DFT results

Calculations on the Sb$_{Ge}$ defect in CaSiGe (space group R3m, No. 160) (25% Sb-doped) with r²SCAN yield an average DOS within approximately ±0.4 eV of the Fermi level of 0.329 states/eV per atom.
Calculations on a two-dimensional structure of ReSSe with PBE yield an average DOS within approximately ±0.4 eV of the Fermi level of 0.740 states/eV per atom.
Calculations on a neutral Pd-on-Pb antisite in Pd6ZnPb (space group P4/mmm) (32-atom cell) with PBEsol yield an average DOS within approximately ±0.4 eV of the Fermi level of 0.889 states/eV per atom.
Calculations on the Pd$_{Cu}$ defect (site 1 of 2) in famatinite Cu$_3$SbS$_4$ (space group I$\bar{4}$2m, No. 121) (substitution level 1/12) with PBEsol yield an average DOS within approximately ±0.4 eV of the Fermi level of 0.399 states/eV per atom.
With SCAN, we obtain for the Sb$_{Sn}$ defect (next to 1 Ge and 3 Si) in Sn$_2$GeSi (space group R3m, No. 160) (6.25% Sb-doped) an average DOS within approximately ±0.4 eV of the Fermi level of 0.175 states/eV per atom.
Calculations on a neutral Nb vacancy (next to 2 Ge and 8 Si) in NbWGeSi3 (space group Pm) (24-atom cell) with PBE yield an average DOS within approximately ±0.4 eV of the Fermi level of 0.330 states/eV per atom.
With PBEsol, we obtain for the As$_{C}$ defect (next to 3 Si and 1 Ta) in TaSiC$_2$ (space group P6$_3$mc, No. 186) (substitution level 1/16) an average DOS within approximately ±0.4 eV of the Fermi level of 0.344 states/eV per atom.
Calculations on cubic Laves phase HfZn$_2$ with revTPSS (remark: doubtful) yield an average DOS within approximately ±0.4 eV of the Fermi level of 0.910 states/eV per atom.
Calculations on Ta$_3$Mo (space group P4/mmm, No. 123) with AM05 yield an average DOS within approximately ±0.4 eV of the Fermi level of 1.010 states/eV per atom.
Calculations on Pb substituting for Ti (next to 2 C and 4 N) in Ti2CN (space group Pmmn) (25% Pb) with r2SCAN+SOC yield an average DOS within approximately ±0.4 eV of the Fermi level of 0.309 states/eV per atom.
With vdW-DF-cx, we obtain for the N$_{C}$ defect in Zr$_3$C$_2$ (space group R$\bar{3}$c, No. 167) (6.25% N-doped) an average DOS within approximately ±0.4 eV of the Fermi level of 0.624 states/eV per atom.
With rev-vdW-DF2, we obtain for the neutral N$_{C}$ defect in HfZr$_2$CN$_2$ (space group P$\bar{3}$m1, No. 164) (supercell of 24 atoms) an average DOS within approximately ±0.4 eV of the Fermi level of 0.295 states/eV per atom.